Calculated properties

crystal, case, theory, remark, quadrupole coupling C_Q of ¹⁷O [MHz], field-gradient asymmetry η
InGaZnO4 quenched into the amorphous state at 270 K ps⁻¹, "O atom (bonded to 1 In and 2 Ga; 3.84 Å from the defect) at an O vacancy holding one H (charge +1; as H on metal; the missing O was bonded to 1 In and 3 Zn; nearest metals Zn at 1.9 Å, Zn at 1.9 Å, Zn at 2.3 Å, In at 2.4 Å and Ga at 3.6 Å)", r2SCAN meta-GGA, such values missed their lab check; a learned potential made the glass, 5.36, 0.82